Calculated properties

TlPbGeO$_3$F [P$\bar{6}$m2] was studied in r2SCAN, where its hole eff. mass (directional harmonic avg.) equals 1.206 m0.
Mg$_3$Hg$_2$ZnTe$_6$ [Cm] (on the lattice of Cd3Hg2ZnTe6) was studied in PBEsol, where its hole eff. mass (directional harmonic avg.) equals 0.231 m0.
MgB$_4$ [Pnma] (-1.2% biaxial strain in the (100) plane) was studied in SCAN+rVV10, where its hole eff. mass (directional harmonic avg.) equals 0.223 m0.
Pb$_3$O$_4$ [Pbam] (-1% biaxial strain in the (001) plane) was studied in r2SCAN+rVV10, where its hole eff. mass (directional harmonic avg.) equals 0.417 m0, its ΔE vs. the undeformed cell equals 1.118 meV/atom and its average in-plane stress (tensile positive) equals -1.121 GPa.
Within GLLB-SC, AlBN$_2$ [P$\bar{4}$m2] (remark: doubtful) is found to have a hole eff. mass (directional harmonic avg.) of 0.950 m0.
Cs$_2$NaLi$_2$Br$_5$ [P1] (+3% uniaxial strain along [100]) was studied in r2SCAN, where its hole eff. mass (directional harmonic avg.) equals 1.896 m0.
Within r2SCAN, zircon-type LuVO$_4$ (+3% biaxial strain in the (001) plane) is found to have a hole eff. mass (directional harmonic avg.) of 4.650 m0, a ΔE vs. the undeformed cell of 16.52 meV/atom and an average in-plane stress (tensile positive) of 6.966 GPa.
Ag$_2$Zn$_2$AlGaSe$_6$ [P1] (-4.5% uniaxial strain along [010], other dimensions held) was studied in PBEsol, where its hole eff. mass (directional harmonic avg.) equals 0.762 m0, its ΔE vs. the undeformed cell equals 15.52 meV/atom and its σ (uniaxial, tension positive) equals -4.741 GPa.
Within r2SCAN, SnCd$_2$ZnSe$_4$ [P1] is found to have a hole eff. mass (directional harmonic avg.) of 0.728 m0.
MgIn$_2$HfO$_6$ [R$\bar{3}$] (-1.5% uniaxial strain along [1-100], other dimensions held) was studied in r2SCAN (remark: doubtful), where its hole eff. mass (directional harmonic avg.) equals 1.605 m0.
Within GLLB-SC, Be2SnGePAs3 [P1] is found to have a hole eff. mass (directional harmonic avg.) of 0.206 m0.
C$_6$H$_2$Cl$_2$O$_4$ [P2$_1$/c] (at 3 GPa) was studied in r2SCAN, where its hole eff. mass (directional harmonic avg.) equals 2.314 m0.
Within rVV10, C4H5N3O2 [P1] (at 2 GPa) is found to have a hole eff. mass (directional harmonic avg.) of 1.333 m0.
Ag$_2$CdZn$_3$Ga$_2$S$_8$ [P1] (at 6 GPa) was studied in LDA, where its hole eff. mass (directional harmonic avg.) equals 0.467 m0.
Cs$_5$AuO$_2$Te [P4/mmm] was studied in revTPSS (remark: doubtful), where its hole eff. mass (directional harmonic avg.) equals 1.859 m0.
Within MS-PBEl, LiS [P6$_3$/mmc] (+3% biaxial strain in the (0001) plane) is found to have a hole eff. mass (directional harmonic avg.) of 1.014 m0, a ΔE vs. the undeformed cell of 7.933 meV/atom and an average in-plane stress (tensile positive) of 2.491 GPa.